* NbMo2Al8, thin (100)-oriented layer, about 14 Å thick (on the ordered crystal's own axes): rev-vdW-DF2 calculated band gap 0.00 eV
* LuNbO4(001) slab (C2/m, #12), 13.5 Å film: HSE12 calculated band gap 5.28 eV
* Mn2Co3Al (Cmmm), (010) surface, 11.9 Å film: optB88-vdW calculated band gap 0.00 eV
* In3P2As(10-10) slab (P63mc, #186), 3.6 Å film: HSEsol calculated band gap 2.28 eV
* Pd7AlGe2(100) slab (I4/mmm, #139), 8.0 Å film: HISS calculated band gap 0.00 eV
* InAl2NP2(100) slab (Imm2, #44), 9.4 Å film: HSE12s calculated band gap 2.10 eV
* W2Al3Ge (Amm2, #38): r2SCAN+SOC calculated band gap 0.00 eV
* RhTeBr (P3m1): evGW0@PBEsol calculated band gap 1.42 eV